## Rh7Al (Fm-3m), -2.25% biaxial strain in the (001) plane, other dimensions held
r2SCAN results
average distance from each atom to its closest neighbor: 2.625 angstrom
smallest first-neighbour distance of rhodium: 2.625 angstrom
longest center-to-vertex distance in the Rh coordination polyhedron: 2.655 angstrom

## hexagonal rubidium lead phosphide (RbPbP) (P63mc, No. 186), keeping the RbPbAs lattice
HSE06 results
average distance from each atom to its closest neighbor: 2.975 angstrom
mean distance d_avg of the 3 nearest atoms from the P site: 2.794 angstrom

## monoclinic La3Au3Al4Ga2 intermetallic (Cm, No. 8), under +3.6% shear between [001] and [010]
r2SCAN results
average distance from each atom to its closest neighbor: 2.731 angstrom
smallest first-neighbour distance of aluminum: 2.570 angstrom
longest center-to-vertex distance in the Al coordination polyhedron: 2.901 angstrom

## wolframite-type InTaO4, +1% biaxial strain parallel to (001), zero out-of-plane strain
HSE06 results
average distance from each atom to its closest neighbor: 1.970 angstrom
smallest first-neighbour distance of oxygen: 1.898 angstrom
longest center-to-vertex distance in the O coordination polyhedron: 2.150 angstrom

## tetragonal sodium magnesium antimonide (NaMgSb) (P4/nmm, No. 129), +2% [110] uniaxial strain, lateral dimensions fixed
PBEsol results
average distance from each atom to its closest neighbor: 2.991 angstrom
smallest first-neighbour distance of sodium: 3.177 angstrom
longest center-to-vertex distance in the Na coordination polyhedron: 3.978 angstrom

## PbSnCdSe3 (I4mm), on the lattice of PbSnZnSe3
r2SCAN results
average distance from each atom to its closest neighbor: 2.760 angstrom
mean distance d_avg of the 2 nearest atoms from the Cd site: 2.719 angstrom

## tetragonal CuAgHgSnTe4 (I-4, No. 82), +2.25% biaxial strain parallel to (001), zero out-of-plane strain
r2SCAN results
average distance from each atom to its closest neighbor: 2.701 angstrom
smallest first-neighbour distance of tellurium: 2.606 angstrom
longest center-to-vertex distance in the Te coordination polyhedron: 2.919 angstrom

## CuCoSnSe4 (Imma), +3% biaxial strain in the (001) plane, other dimensions held
HSE06 results
average distance from each atom to its closest neighbor: 2.495 angstrom
smallest first-neighbour distance of selenium: 2.438 angstrom
longest center-to-vertex distance in the Se coordination polyhedron: 2.708 angstrom

## rhombohedral ordered In0.25Ga0.75N (R3m, No. 160), keeping the InAl3N4 lattice
r2SCAN results
average distance from each atom to its closest neighbor: 1.923 angstrom
mean distance d_avg of the 4 nearest atoms from the Ga site: 1.931 angstrom

## monoclinic platinum silver nickel silicide (Pt2AgNiSi4) (Pm, No. 6), +3% biaxial strain parallel to (001), zero out-of-plane strain
r2SCAN results
average distance from each atom to its closest neighbor: 2.408 angstrom
smallest first-neighbour distance of nickel: 2.383 angstrom
longest center-to-vertex distance in the Ni coordination polyhedron: 3.028 angstrom

## tetragonal V3Ni4 intermetallic (I4/mmm, No. 139), keeping the Ta3Ni4 lattice
r2SCAN results
average distance from each atom to its closest neighbor: 2.559 angstrom
average V-site bond length (first coordination sphere): 2.769 angstrom

## BeCd3Se2Te2 (Pmm2), on the lattice of BeHg3Se2Te2
r2SCAN results
average distance from each atom to its closest neighbor: 2.617 angstrom
mean distance d_avg of the 4 nearest atoms from the Cd site: 2.739 angstrom

## Ti3V2C3N2 (I4/mmm), on the lattice of Hf3V2C3N2
r2SCAN results
average distance from each atom to its closest neighbor: 2.146 angstrom
mean distance d_avg of the 6 nearest atoms from the Ti site: 2.230 angstrom

## orthorhombic ZnPb4SeTe4 (Imm2, No. 44), keeping the ZnHg4SeTe4 lattice
r2SCAN results
average distance from each atom to its closest neighbor: 2.723 angstrom
mean distance d_avg of the 4 nearest atoms from the Pb site: 2.853 angstrom

## rhombohedral Ag3AsO3 (R3c, No. 161), +1.5% biaxial strain parallel to (0001), zero out-of-plane strain
r2SCAN results
average distance from each atom to its closest neighbor: 1.981 angstrom
smallest first-neighbour distance of silver: 2.271 angstrom
longest center-to-vertex distance in the Ag coordination polyhedron: 2.587 angstrom

## rhombohedral tin telluride (Sn2Te3) (R-3m, No. 166), +3.6% biaxial strain parallel to (0001), zero out-of-plane strain
r²SCAN+rVV10 results
average distance from each atom to its closest neighbor: 3.037 angstrom
smallest first-neighbour distance of tin: 3.002 angstrom
longest center-to-vertex distance in the Sn coordination polyhedron: 3.179 angstrom